{"compound": "a-SiO2/mostly crystalline HfO2 interface with a 50/50 Ca/Ce mixed-oxide layer at 10.9×10¹⁴ cations per cm²", "method": "r2SCAN meta-GGA", "remark": "a learned potential made the glass; this method failed its lab check", "threshold shift [V]": -0.842, "added thickness [Å]": 3.756, "energy per cation from its crystalline oxide [eV]": -0.046}
{"compound": "a-SiO2/mostly crystalline HfO2 interface with a 75/25 B/Pm mixed-oxide layer", "method": "r2SCAN meta-GGA", "remark": "a learned potential made the glass", "threshold shift [V]": -0.311, "added thickness [Å]": 2.228, "energy per cation from its crystalline oxide [eV]": -0.064}
{"compound": "a-SiO2/mostly crystalline HfO2 interface with a 50/50 Rb/Zr mixed-oxide layer", "method": "r2SCAN meta-GGA", "remark": "a learned potential made the glass", "threshold shift [V]": -1.130, "added thickness [Å]": 2.787, "energy per cation from its crystalline oxide [eV]": -0.944}
{"compound": "a-SiO2/mostly crystalline HfO2 interface with a 75/25 Nb/Dy mixed-oxide layer", "method": "r2SCAN meta-GGA", "remark": "a learned potential made the glass", "threshold shift [V]": -0.151, "added thickness [Å]": 3.143, "energy per cation from its crystalline oxide [eV]": -0.098}
{"compound": "a-SiO2/mostly crystalline HfO2 interface with a 50/50 Nb/Zr mixed-oxide layer", "method": "r2SCAN meta-GGA", "remark": "a learned potential made the glass", "threshold shift [V]": -0.132, "added thickness [Å]": 2.991, "energy per cation from its crystalline oxide [eV]": 0.198}
{"compound": "a-SiO2/mostly crystalline HfO2 interface with a 50/50 Ce/Sr mixed-oxide layer", "method": "r2SCAN meta-GGA", "remark": "a learned potential made the glass", "threshold shift [V]": -0.709, "added thickness [Å]": 2.764, "energy per cation from its crystalline oxide [eV]": -0.347}
{"compound": "a-SiO2/mostly crystalline HfO2 interface with a 75/25 Ta/Sc mixed-oxide layer", "method": "r2SCAN meta-GGA", "remark": "a learned potential made the glass", "threshold shift [V]": -0.075, "added thickness [Å]": 2.997, "energy per cation from its crystalline oxide [eV]": 0.179}
{"compound": "a-SiO2/mostly crystalline HfO2 interface with a 50/50 Dy/Lu mixed-oxide layer", "method": "r2SCAN meta-GGA", "remark": "a learned potential made the glass", "threshold shift [V]": -0.386, "added thickness [Å]": 2.453, "energy per cation from its crystalline oxide [eV]": 0.058}
{"compound": "a-SiO2/mostly crystalline HfO2 interface with a 75/25 La/Rb mixed-oxide layer", "method": "r2SCAN meta-GGA", "remark": "a learned potential made the glass", "threshold shift [V]": -1.153, "added thickness [Å]": 2.941, "energy per cation from its crystalline oxide [eV]": -0.828}
{"compound": "amorphous SiO2/largely crystalline HfO2 with an oxide layer of 50% B and 50% Ba, at 10.9×10¹⁴ cations/cm²", "method": "r2SCAN meta-GGA", "remark": "a learned potential made the glass; this method failed its lab check", "threshold shift [V]": -1.171, "added thickness [Å]": 3.901, "energy per cation from its crystalline oxide [eV]": -0.903}
{"compound": "amorphous SiO2/largely crystalline HfO2 with an oxide layer of 50% Dy and 50% Ga", "method": "r2SCAN meta-GGA", "remark": "a learned potential made the glass", "threshold shift [V]": -0.204, "added thickness [Å]": 2.280, "energy per cation from its crystalline oxide [eV]": 0.061}
{"compound": "a-SiO2/mostly crystalline HfO2 interface with a 50/50 Bi/Rb mixed-oxide layer", "method": "r2SCAN meta-GGA", "remark": "a learned potential made the glass", "threshold shift [V]": -1.422, "added thickness [Å]": 3.035, "energy per cation from its crystalline oxide [eV]": -1.209}
{"compound": "a-SiO2/mostly crystalline HfO2 interface with a 75/25 Li/Mo mixed-oxide layer", "method": "r2SCAN meta-GGA", "remark": "a learned potential made the glass", "threshold shift [V]": -0.818, "added thickness [Å]": 1.797, "energy per cation from its crystalline oxide [eV]": -0.535}
{"compound": "a-SiO2/mostly crystalline HfO2 interface with a 75/25 Sr/Ta mixed-oxide layer", "method": "r2SCAN meta-GGA", "remark": "a learned potential made the glass", "threshold shift [V]": -0.908, "added thickness [Å]": 2.672, "energy per cation from its crystalline oxide [eV]": -0.965}
{"compound": "SiO2(amorphous)/HfO2(largely crystalline) with a layer of AlO_x containing 10.9×10¹⁴ cations/cm²", "method": "r2SCAN meta-GGA", "remark": "a learned potential made the glass; this method failed its lab check", "threshold shift [V]": 0.295, "added thickness [Å]": 2.926, "energy per cation from its crystalline oxide [eV]": 0.396}
{"compound": "amorphous SiO2/largely crystalline HfO2 with an oxide layer of 50% Ca and 50% V", "method": "r2SCAN meta-GGA", "remark": "a learned potential made the glass", "threshold shift [V]": -0.454, "added thickness [Å]": 2.824, "energy per cation from its crystalline oxide [eV]": -0.613}
{"compound": "a-SiO2/mostly crystalline HfO2 interface with a 50/50 Al/Mg mixed-oxide layer", "method": "r2SCAN meta-GGA", "remark": "a learned potential made the glass", "threshold shift [V]": -0.264, "added thickness [Å]": 1.737, "energy per cation from its crystalline oxide [eV]": 0.281}
{"compound": "amorphous SiO2/largely crystalline HfO2 with an oxide layer of 75% Mg and 25% Sr", "method": "r2SCAN meta-GGA", "remark": "a learned potential made the glass", "threshold shift [V]": -0.595, "added thickness [Å]": 1.719, "energy per cation from its crystalline oxide [eV]": -0.273}
{"compound": "a-SiO2/mostly crystalline HfO2 interface with a 75/25 U/Be mixed-oxide layer", "method": "r2SCAN meta-GGA", "remark": "a learned potential made the glass", "threshold shift [V]": -0.044, "added thickness [Å]": 3.393, "energy per cation from its crystalline oxide [eV]": 0.436}
{"compound": "a-SiO2/mostly crystalline HfO2 interface with a 75/25 P/Pr mixed-oxide layer", "method": "r2SCAN meta-GGA", "remark": "a learned potential made the glass", "threshold shift [V]": -0.481, "added thickness [Å]": 3.619, "energy per cation from its crystalline oxide [eV]": -0.947}
{"compound": "a-SiO2/mostly crystalline HfO2 interface with a 75/25 B/In mixed-oxide layer", "method": "r2SCAN meta-GGA", "remark": "a learned potential made the glass", "threshold shift [V]": -0.153, "added thickness [Å]": 2.255, "energy per cation from its crystalline oxide [eV]": 0.195}
{"compound": "amorphous SiO2/largely crystalline HfO2 with an oxide layer of 75% Y and 25% La", "method": "r2SCAN meta-GGA", "remark": "a learned potential made the glass", "threshold shift [V]": -0.357, "added thickness [Å]": 2.643, "energy per cation from its crystalline oxide [eV]": -0.188}
{"compound": "amorphous SiO2/largely crystalline HfO2 with an oxide layer of Sr, at 10.9×10¹⁴ cations/cm²", "method": "r2SCAN meta-GGA", "remark": "a learned potential made the glass; this method failed its lab check", "threshold shift [V]": -1.608, "added thickness [Å]": 3.806, "energy per cation from its crystalline oxide [eV]": -0.891}
{"compound": "amorphous SiO2/largely crystalline HfO2 with an oxide layer of 75% Mg and 25% Ga", "method": "r2SCAN meta-GGA", "remark": "a learned potential made the glass", "threshold shift [V]": -0.257, "added thickness [Å]": 1.627, "energy per cation from its crystalline oxide [eV]": 0.085}
{"compound": "a-SiO2/mostly crystalline HfO2 interface with a 75/25 Y/Li mixed-oxide layer", "method": "r2SCAN meta-GGA", "remark": "a learned potential made the glass", "threshold shift [V]": -0.529, "added thickness [Å]": 2.146, "energy per cation from its crystalline oxide [eV]": -0.243}
{"compound": "a-SiO2/mostly crystalline HfO2 interface with a 75/25 W/Y mixed-oxide layer", "method": "r2SCAN meta-GGA", "remark": "a learned potential made the glass", "threshold shift [V]": -0.235, "added thickness [Å]": 3.928, "energy per cation from its crystalline oxide [eV]": -0.001}
{"compound": "a-SiO2/mostly crystalline HfO2 interface with a 50/50 Sn/Zr mixed-oxide layer", "method": "r2SCAN meta-GGA", "remark": "a learned potential made the glass", "threshold shift [V]": -0.092, "added thickness [Å]": 2.719, "energy per cation from its crystalline oxide [eV]": 0.605}
{"compound": "a-SiO2/mostly crystalline HfO2 interface with a 75/25 Ti/Pr mixed-oxide layer", "method": "r2SCAN meta-GGA", "remark": "a learned potential made the glass", "threshold shift [V]": -0.144, "added thickness [Å]": 2.545, "energy per cation from its crystalline oxide [eV]": -0.035}
{"compound": "amorphous SiO2/largely crystalline HfO2 with an oxide layer of 75% Zr and 25% Al", "method": "r2SCAN meta-GGA", "remark": "a learned potential made the glass", "threshold shift [V]": -0.049, "added thickness [Å]": 2.483, "energy per cation from its crystalline oxide [eV]": 0.452}
{"compound": "amorphous SiO2/largely crystalline HfO2 with an oxide layer of 75% Pr and 25% Gd", "method": "r2SCAN meta-GGA", "remark": "a learned potential made the glass", "threshold shift [V]": -0.551, "added thickness [Å]": 2.752, "energy per cation from its crystalline oxide [eV]": -0.418}
{"compound": "a-SiO2/mostly crystalline HfO2 interface with a 75/25 Ce/Ac mixed-oxide layer", "method": "r2SCAN meta-GGA", "remark": "a learned potential made the glass", "threshold shift [V]": -0.595, "added thickness [Å]": 3.074, "energy per cation from its crystalline oxide [eV]": 0.249}
{"compound": "a-SiO2/mostly crystalline HfO2 interface with a 50/50 Ge/Pm mixed-oxide layer", "method": "r2SCAN meta-GGA", "remark": "a learned potential made the glass", "threshold shift [V]": -0.233, "added thickness [Å]": 2.651, "energy per cation from its crystalline oxide [eV]": -0.118}